Calculated properties

Si3H, sheet, two layers, turned 180°, H over H by rev-vdW-DF2 → ionization potential 4.82 eV
WSSe [Cm, No. 8] by PBE+D3(BJ) → mean distance from W to its 6 nearest neighbours 2.472 Å
Zn2PBr [P3m1] by PET-OMat-S+D3(BJ) (machine-learned potential) → energy of formation -0.42 eV per atom
In6PNAs4 [Pmm2], 2 + 2 superlattice by DFT (PBEsol) → energy of formation -0.10 eV per atom
SnSSe, sheet, two layers, turned 180°, S over S by optB86b-vdW (remark: doubtful) → ionization potential 5.93 eV
Hf2CN [P-6m2, No. 187] by DFT-LDA → density of states within about 0.4 eV of the Fermi level 0.240 states/eV per atom
Mg2TeSe [P4/mmm, No. 123], 3 + 3 superlattice by HSE06@PBE → theoretical band gap 1.41 eV
MgCl2, sheet, two layers, parallel, Cl over Mg by PET-OMat-S+D3(BJ) (machine-learned potential) → binding energy of the two layers 0.194 J/m²